[r2SCAN+rVV10 and r2SCAN] SiSeS [C2/m]: strongest infrared line wavenumber = 437 1/cm, IIR of the strongest band = 831 km/mol, sum of IR intensities = 1051 km/mol, frequency of the highest polar LO mode = 584 1/cm
[r2SCAN] zinc monoxide [P3m1, trigonal]: strongest infrared line wavenumber = 393 1/cm, IIR of the strongest band = 663 km/mol, sum of IR intensities = 1013 km/mol, frequency of the highest polar LO mode = 562 1/cm; vs experimental value: ZnO (wurtzite, P63mc): zone-centre LO phonon 574 cm⁻¹ (A1, bulk sample, Raman spectroscopy)
[r2SCAN] Ca(PF6)F [P-1, triclinic]: strongest infrared line wavenumber = 762 1/cm, IIR of the strongest band = 712 km/mol, sum of IR intensities = 3052 km/mol, frequency of the highest polar LO mode = 965 1/cm
[r2SCAN+U+rVV10 and HSE06] CoTa2F12 [P-1]: strongest infrared line wavenumber = 555 1/cm, IIR of the strongest band = 958 km/mol, sum of IR intensities = 4209 km/mol, frequency of the highest polar LO mode = 742 1/cm
[r2SCAN] beta-dirubidium carbonate: strongest infrared line wavenumber = 1409 1/cm, IIR of the strongest band = 1358 km/mol, sum of IR intensities = 3098 km/mol, frequency of the highest polar LO mode = 1498 1/cm
[r2SCAN and PBEsol+U] NdCrS3 [Pnma]: strongest infrared line wavenumber = 243 1/cm, IIR of the strongest band = 483 km/mol, sum of IR intensities = 2233 km/mol, frequency of the highest polar LO mode = 380 1/cm
[r2SCAN] NaHg2O2I [P6222, hexagonal]: strongest infrared line wavenumber = 593 1/cm, IIR of the strongest band = 1036 km/mol, sum of IR intensities = 1840 km/mol, frequency of the highest polar LO mode = 629 1/cm
[r2SCAN+rVV10 and r2SCAN] C2H5KN3O3PS2 [P-1, triclinic]: strongest infrared line wavenumber = 3131 1/cm, IIR of the strongest band = 3050 km/mol, sum of IR intensities = 16936 km/mol, frequency of the highest polar LO mode = 3500 1/cm